- bare Cu(111), C atom (bonded to 2 F, and to 2 Cu of the surface) of intact adsorbed CF2, coverage 1.14 per nm²: r²SCAN+rVV10 C–F bond length 1.34 Å, C(adsorbate)-Cu(surface) bond distance 1.99 Å, vertical distance above the highest heavy atom of the adsorbate-free surface 1.6 Å